First-principles data

With DFT-r2SCAN, we obtain for GaCo$_2$Pr [P2/m] a net non-4f magnetic moment of 0.97 μB per formula unit, a μ₀M (excl. 4f moments) of 0.16 T and a percent spin polarization at the Fermi level excluding 4f moments of 1.
With DFT-r2SCAN, we obtain for Rh$_6$MnW [P4/mmm] an absolute value of the spin moment μ$_S$ at the Mn site (SOC included) of 3.89 μB and a total spin moment (SOC included) of 4.05 μB per formula unit.
With r2SCAN+U, we obtain for AmFeTeO$_6$ [P$\bar{3}$1c] a magnetic moment per atom of 0.1 μ_B/atom.
Calculations on Mn$_{21}$Si$_2$C$_6$ [R3] with DFT-r2SCAN yield a Mn 3d partial density of states at the Fermi level per eV per Mn atom of 0.60, a Si 3p partial density of states at the Fermi level per eV per Si atom of 0.20 and a C 2p partial density of states at the Fermi level per eV per C atom of 0.093.
With r2SCAN+U, we obtain for Li4MnIrO6 [C2] a closest Mn–O contact distance of 1.91 angstrom, a closest Ir–O contact distance of 1.97 angstrom and a closest Li–O contact distance of 2.04 angstrom.
With DFT-r2SCAN, we obtain for Co$_2$LaGe [P6$_3$/mmc] an imaginary dielectric function ε$_2$ (interband only) at 3 eV of 10 and an imaginary dielectric function ε$_2$ (interband only) at 5 eV of 7.0.
Calculations on TiCu$_3$S$_4$ [I$\bar{4}$2m] with DFT-r2SCAN yield a G-modulus of 14.8 GPa, an E of 41.9 GPa, a Poisson coefficient of 0.42, a density ρ of 4.14 g/cm^3, an incompressibility K of 85.0 GPa and a universal anisotropic index of 0.48.
With DFT-r2SCAN, we obtain for RhRuSrGe$_2$ [I$\bar{4}$m2] an unscreened Drude plasma energy of 3.73 eV, a minimum unscreened ħω_p over polarizations of 3.22 eV, an energy of the lowest-lying plasmon of 13.59 eV, an opaque-surface solar absorptance α$_{sol}$ of 52 %, a VLT (10 nm film) of 31 % and a width of the hyperbolic region of 0.00 eV.
Calculations on Rb3Pb2US6 [C2/m] with r2SCAN+rVV10 yield a formation energy of -1.3 eV/atom.
Calculations on SnMnO$_4$ [Cmmm] with r2SCAN+U yield a pressure derivative of the band gap of 35.8 meV/GPa, a calculated slope of E$_g$ versus the natural logarithm of volume of -7.82 eV, a calculated dE_g^dir/d ln V of -7.53 eV, a normalized volume derivative of the magnetic moment, (V/M)(dM/dV) of 0.56 and an incompressibility K of 218 GPa.
Calculations on PdPtAuBi [F-43m] with DFT-r2SCAN yield an unscreened Drude plasma energy of 5.69 eV, an energy of the lowest-lying plasmon of 11.25 eV, an opaque-surface solar absorptance α$_{sol}$ of 39 %, a VLT (10 nm film) of 19 % and an average imaginary part of the interband relative permittivity (800–2500 nm) of 33.
Calculations on Zn$_5$Ir$_6$Ti [Immm] with DFT-r2SCAN yield a volume-normalized absorption cross section of a small nanosphere in water (400–700 nm) of 12 μm²/μm³ and a volume-normalized absorption cross section of a small nanosphere in water (700–1350 nm) of 7.1 μm²/μm³.